Calculated properties

MgCd5S2Se4 (R3)
functional: HSE
calculated widest gap near the Fermi level: 2.020 eV
calculated gap between filled and empty levels: 2.020 eV

Cd2SeTe (Pmn21), (110) surface, 8.0 Å film
functional: BLYP
ionization energy: 4.8 eV

TiTa5Pt2 (P-4m2, No. 115), neutral tantalum-on-titanium antisite, 32-atom cell
functional: r²SCAN
density of states within about 0.4 eV of the Fermi level: 0.826 states/eV per atom

TiNi2CuAl2 (Amm2, No. 38), (010) facet, 8.5 Å film
functional: HSE
calculated band gap: 0.0 eV

Hf4BC3 (Pm-3m, No. 221), neutral hafnium monovacancy (next to 2 B and 4 C), 32-atom cell
functional: DFT-LDA
density of states within about 0.4 eV of the Fermi level: 0.318 states/eV per atom

CoPTe (P2_1/c, No. 14)
functional: DFT-LDA
remark: doubtful: it includes the strain energy of another functional's geometry
energy of formation: -0.4 eV/atom

ZnIn3AsTe4 (P1, No. 1), substitutional gallium impurity at the zinc site, 1 in 4
functional: GGA-PBEsol
remark: doubtful
substitution energy: 0.7 eV

In3Te4 (P-43m, No. 215)
functional: OFR2
density of states within about 0.4 eV of the Fermi level: 0.501 states/eV per atom

Te2AsPS (C2/m)
functional: r2SCAN+D3(BJ)
bulk modulus: 38 GPa

SbTeBr (P3m1), sheet, 2 layers
functional: LAK
remark: doubtful
ionization energy: 6.5 eV

CrCuMn2O4F4 (Immm, No. 71)
functional: r²SCAN
remark: doubtful: it includes the strain energy of another functional's geometry
energy of mixing from CuMnO2F2 and CrMnO2F2 in the Cmmm structure: 13.89 meV/atom

Ba3PbO4 (P4mm, No. 99)
functional: SevenNet-0+D3(BJ) (machine-learned potential)
volume: 20 Å³/atom

YPtZnAl2 (I4mm), (100) surface, 12.2 Å film
functional: GGA-PBEsol
surface energy: 1.6 J/m2

La6RhCo2 (P-31m)
functional: PET-OMat-S (machine-learned potential)
volume: 32 Å³/atom

Mo2RhNi (Pmmm, No. 47), (110) facet, 6.6 Å film
functional: r²SCAN
work function: 4.9 eV

Cs2CdNiF6 (Fm-3m, No. 225), neutral cesium monovacancy, 30-atom cell
functional: HSE
remark: not the ground state; doubtful: the run may have ended in a false, metastable or unconverged electronic or spin state
calculated widest gap near the Fermi level: 3.433 eV
calculated gap between filled and empty levels: 0.000 eV

VCr2 (I4/mmm, No. 139), (001) facet, 12.9 Å film
functional: GGA-PBEsol
mean distance to the nearest neighbour: 2.449 Å
distance between the film's outermost nuclei: 11.39 Å
shortest distance between two atoms: 2.440 Å

beta-TiCu3
functional: PET-OMAD-S (machine-learned potential)
volume: 12 Å³/atom

W2Co (I4/mcm, No. 140)
functional: EAM (force field)
volume: 14 Å³/atom

TlAuI6 (C2/m, No. 12)
functional: HSE
calculated band gap: 2.0 eV

Ru2PtGa3, (010)-oriented film, about 13 Å thick ({110} on the underlying cubic axes), with Fe for the outermost Ru
functional: DFT-LDA
spin polarisation near the Fermi level: -49.23 %
largest spin moment on one atom: 2.058 μB

CaMnCl6, neutral manganese-on-chlorine antisite in a sheet, 32-atom cell
functional: WC
remark: doubtful: a label or description may not fit the structure that was computed
electron affinity: 6.2 eV

NbW3S3Se5 (Pm, No. 6), neutral sulfur monovacancy (site 2 of 3), 24-atom cell
functional: rVV10
density of states within about 0.4 eV of the Fermi level: 0.367 states/eV per atom

RuPtNiAl3 (P4mm, No. 99), (110) facet, 4.3 Å film
functional: HSE
work function: 4.9 eV